aluminum-doped 4H-SiC with a doping concentration of 10^19.4 cm⁻³, grown at 2200 °C, an anion share of 0.9 and a hydrogen pressure of 10^−1 bar by HSE06 defect energies in mass action (remark: hydrogen from H2 or its compound with the anion, whichever gives it the lower chemical potential) → log10 of the hole concentration in cm⁻³ 18.21, supersaturation in energy terms -0.805 eV